Simulation summary

Task: estimate the rev-vdW-DF2 result for H2* on I-precovered Ir(111), 5.8 I nm⁻² (1.03 nm² surface supercell) (remark: an adsorbed state may be short-lived; only a state on top of the layer, and a chemisorbed one may have been missed).
Answer: H-H bond length within the adsorbate 0.76 Å

Task: estimate the r²SCAN result for the self-trapped-hole peroxide state (q = +2) in low-density amorphous InGaZnO4 (ρ = 5.24 g/cm³) (mean across valence-band-edge sites, εF at the CBM, defect-free film as reference) (remark: a learned potential made the glass; not checked against measurements, and a related check on crystals missed).
Answer: formation energy (charge +2) 3.30 eV